Computed values

Au4InGa2, (10-11) film, about 11 Å thick (on the ordered crystal's own axes)
functional: HSE06 hybrid DFT
WF: 4.43 eV

SrCaGe (P-62m), (10-10) surface, 20.8 Å film
functional: MS0
remark: doubtful
WF: 2.14 eV

CrB-type YGe (Cmcm), (100) surface, 8.5 Å film
functional: r2SCAN meta-GGA
WF: 3.85 eV

CuNiLaSi$_{2}$(100) surface (P4/nmm, tetragonal), 6.1 Å thick layer
functional: r2SCAN meta-GGA
WF: 3.80 eV

Zn$_{2}$HfSc, thin (110)-oriented layer, approximately 9 Å thick, with Zr on the outermost Hf sites
functional: HSE06 hybrid DFT
WF: 3.92 eV

Fe (Fm-3m), (111) surface, 7.9 Å film
functional: HSE06 hybrid DFT
remark: doubtful
WF: 4.83 eV
observed: Fe (bcc, Im-3m): work function = 4.81 eV (single crystal, (111) face, photoemission)

CuAg$_{7}$(110) surface (P4/mmm, tetragonal), 4.0 Å thick layer
functional: HSE06 hybrid DFT
WF: 4.36 eV

FePdOTe(101) surface (P4/nmm, tetragonal), 7.0 Å thick layer
functional: r2SCAN meta-GGA
remark: doubtful
WF: 4.67 eV